Crystal	System	Functional	Remark	Result
amorphous In-Ga-Zn oxide (In:Ga:Zn = 2:3:1)	O atom (bonded to 2 In and 1 Ga at 1.84 to 2.16 Å), defect-free, quenched sample 8	HSE06 on r2SCAN geometries	such values missed their lab check; a learned potential made the glass	¹⁷O quadrupole coupling constant (C_Q) 4.85 MHz
encounter complex in the gas-phase protolytic reaction of TaF5 with PH3 yielding Ta(PH2)F4 and HF	singlet state	PBE0-D3(BJ)//ωB97X-D3(BJ)	not checked against measurements	enthalpy relative to the separated reactants at 298 K -58.5 kJ mol⁻¹